Hg2WO4 (mercurous tungstate) (space group C2/c), (010) surface
functional: r2SCAN
remark: perhaps lowered by a distortion
surface energy: 0.41 J/m2

Nb2V4Si5 (space group Ibam)
functional: r2SCAN
magnetic moment: 0.00 μB/atom

FeInGa2 (space group P21/c), temperature: 300, bands: hse06, carriers: holes, doping: 19
functional: AMSET without the carriers' screening of phonons (r2SCAN's bands fitted to HSE06's, with spin-orbit coupling)
Seebeck coefficient with 10¹⁹ holes per cm³ at 300 K by AMSET: 356 μV/K
peak power factor with holes at 300 K by AMSET: 31.1 μW/(cm K²)
peak power factor with holes at 300 K by AMSET along the best axis: 46.0 μW/(cm K²)
ratio of the best axis's peak power factor with holes at 300 K by AMSET to the worst axis's at that doping: 2.3
peak figure of merit with holes at 300 K for an assumed lattice: 0.70

Tl2Zn3S4 (space group Ibam)
functional: r2SCAN+rVV10
density: 6.05 g/cm³
energy above competing phases: 65 meV/atom
cohesive energy: 3.18 eV/atom

K4ZnSeS2 (011) surface (space group P-1)
functional: r2SCAN
surface energy: 0.28 J/m2

Ge4Te3S (space group R3m)
functional: r2SCAN+rVV10
shear modulus: 24 GPa
Young's modulus: 60 GPa

ZnB2S4 (space group I-4)
functional: r2SCAN
volume: 15.7 Å³/atom

skutterudite IrP3 (space group Im-3)
functional: r2SCAN
shear modulus: 128 GPa
Young's modulus: 311 GPa

Zr2CoNiGeSb (10-14) surface (space group R3m), without spin polarization
functional: r2SCAN
remark: may be polar
surface energy: 1.99 J/m2

Re2Si3 (space group I4/mmm)
functional: vdW-DF-cx
volume: 13.1 Å³/atom

FeO (iron(II) oxide) (space group C2/m)
functional: r2SCAN
formation energy: -1.25 eV/atom
experiment: FeO (Fm-3m): formation enthalpy -272 kJ/mol

Y2Ag7O2Br7Cl2 (space group P4/nmm)
functional: r2SCAN
formation energy: -1.33 eV/atom

LiZrAs (space group P63/mmc)
functional: r2SCAN
volume: 16.1 Å³/atom

TlGaO3 (space group P63/mmc)
functional: r2SCAN
formation energy: -1.39 eV/atom

ErHf3Ru4 (space group Im-3m)
functional: r2SCAN
bulk modulus: 191 GPa

Ni2BeSi (space group Fm-3m)
functional: anisotropic Eliashberg theory in r2SCAN
superconducting temperature by anisotropic Eliashberg theory in r2SCAN: 0.7 K